SrCaInSn [F-43m, no. 216] | r2SCAN | colour CIELAB (L*) 80 | colour CIELAB (a*) 4 | colour CIELAB (b*) 9 | colour CIELAB (C*) 10
Ta6S [P-1, no. 2] | r2SCAN | colour CIELAB (L*) 80 | colour CIELAB (a*) 0.00 | colour CIELAB (b*) 2 | colour CIELAB (C*) 2
shandite-type Rh3Pb2Se2 | r2SCAN | colour CIELAB (L*) 73 | colour CIELAB (a*) 2 | colour CIELAB (b*) -2 | colour CIELAB (C*) 3
Zr2NiCu3Al2 [P3m1, no. 156] | r2SCAN | colour CIELAB (L*) 76 | colour CIELAB (a*) -2 | colour CIELAB (b*) -1 | colour CIELAB (C*) 2
Y2SnGe [P21/m] | r2SCAN | colour CIELAB (L*) 73 | colour CIELAB (a*) -2 | colour CIELAB (b*) -1 | colour CIELAB (C*) 2
BaCaIr2Si2 [P4mm] | r2SCAN+rVV10 | colour CIELAB (L*) 72 | colour CIELAB (a*) 0.00 | colour CIELAB (b*) 10 | colour CIELAB (C*) 10
MgPd6Cu5 [Immm, no. 71] | r2SCAN | colour CIELAB (L*) 83 | colour CIELAB (a*) 0.00 | colour CIELAB (b*) 5 | colour CIELAB (C*) 5
Ca2NiIrSn4 [Amm2, no. 38] | r2SCAN | colour CIELAB (L*) 74 | colour CIELAB (a*) 1 | colour CIELAB (b*) -1 | colour CIELAB (C*) 1
LaCoP [I41md, no. 109] | r2SCAN | colour CIELAB (L*) 71 | colour CIELAB (a*) 4 | colour CIELAB (b*) 5 | colour CIELAB (C*) 6
FeRhAu2 [P4mm, no. 99] | r2SCAN | colour CIELAB (L*) 83 | colour CIELAB (a*) 1 | colour CIELAB (b*) 1 | colour CIELAB (C*) 1
LaAgSi2 [Cmcm, no. 63] | r2SCAN | colour CIELAB (L*) 75 | colour CIELAB (a*) 3 | colour CIELAB (b*) -4 | colour CIELAB (C*) 4
ZrRhGa4 [Cmcm, no. 63] | r2SCAN | colour CIELAB (L*) 80 | colour CIELAB (a*) 0.00 | colour CIELAB (b*) 1 | colour CIELAB (C*) 1
Bi3Sb2Te2 [C2/m] | r2SCAN+rVV10 | colour CIELAB (L*) 81 | colour CIELAB (a*) 1 | colour CIELAB (b*) 0.00 | colour CIELAB (C*) 1
Hf6PtIn2 [P-62m] | r2SCAN | colour CIELAB (L*) 76 | colour CIELAB (a*) 0.00 | colour CIELAB (b*) 0.00 | colour CIELAB (C*) 0.00
Sr3Ni2Ga3 [Cmcm, no. 63] | r2SCAN | colour CIELAB (L*) 79 | colour CIELAB (a*) 0.00 | colour CIELAB (b*) 7 | colour CIELAB (C*) 7
Mg3ZnGa2 [Cmmm, no. 65] | r2SCAN | colour CIELAB (L*) 88 | colour CIELAB (a*) -2 | colour CIELAB (b*) -4 | colour CIELAB (C*) 5
Ba2AuZn3Ga4 [P-4m2] | r2SCAN | colour CIELAB (L*) 79 | colour CIELAB (a*) 2 | colour CIELAB (b*) 3 | colour CIELAB (C*) 3
Y3MgZn8 [R3m, no. 160] | r2SCAN | colour CIELAB (L*) 86 | colour CIELAB (a*) 0.00 | colour CIELAB (b*) 6 | colour CIELAB (C*) 6
CaMgRh [P-62m, no. 189] | r2SCAN | colour CIELAB (L*) 80 | colour CIELAB (a*) 4 | colour CIELAB (b*) -1 | colour CIELAB (C*) 4
Nd2Co2Al [Immm, no. 71] | r2SCAN | colour CIELAB (L*) 79 | colour CIELAB (a*) 0.00 | colour CIELAB (b*) 1 | colour CIELAB (C*) 1
L12 HoAl3 | r2SCAN | colour CIELAB (L*) 82 | colour CIELAB (a*) -1 | colour CIELAB (b*) -3 | colour CIELAB (C*) 3
La3CoGa10 [Pmmm, no. 47] | r2SCAN | colour CIELAB (L*) 78 | colour CIELAB (a*) -1 | colour CIELAB (b*) 1 | colour CIELAB (C*) 2
Ni2CuZn [I4/mmm, no. 139] | r2SCAN | colour CIELAB (L*) 81 | colour CIELAB (a*) 0.00 | colour CIELAB (b*) 5 | colour CIELAB (C*) 5
Ca6Cu2Sn7 [C2/m, no. 12] | r2SCAN | colour CIELAB (L*) 75 | colour CIELAB (a*) -1 | colour CIELAB (b*) -2 | colour CIELAB (C*) 2
Cr5B3 [I4/mcm, no. 140] | r2SCAN | colour CIELAB (L*) 77 | colour CIELAB (a*) 1 | colour CIELAB (b*) -1 | colour CIELAB (C*) 1
Mg7Al10 [R-3m] | r2SCAN | colour CIELAB (L*) 93 | colour CIELAB (a*) 0.00 | colour CIELAB (b*) 0.00 | colour CIELAB (C*) 0.00
MgHfZrCu [P4mm] | r2SCAN | colour CIELAB (L*) 81 | colour CIELAB (a*) 3 | colour CIELAB (b*) -1 | colour CIELAB (C*) 3
SrRhPdP2 [I-4m2, no. 119] | r2SCAN | colour CIELAB (L*) 72 | colour CIELAB (a*) 1 | colour CIELAB (b*) 6 | colour CIELAB (C*) 6
Ca2RhIrGe4 [Amm2, no. 38] | r2SCAN | colour CIELAB (L*) 72 | colour CIELAB (a*) 2 | colour CIELAB (b*) 3 | colour CIELAB (C*) 4
SrAu2Sb2 [P21/m, no. 11] | r2SCAN+rVV10 | colour CIELAB (L*) 74 | colour CIELAB (a*) 0.00 | colour CIELAB (b*) 0.00 | colour CIELAB (C*) 0.00
Sc6P2N [P21/c] | r2SCAN | colour CIELAB (L*) 67 | colour CIELAB (a*) 1 | colour CIELAB (b*) 8 | colour CIELAB (C*) 8
LaNiAl4Ge2 [R-3m, no. 166] | r2SCAN | colour CIELAB (L*) 76 | colour CIELAB (a*) -2 | colour CIELAB (b*) 3 | colour CIELAB (C*) 4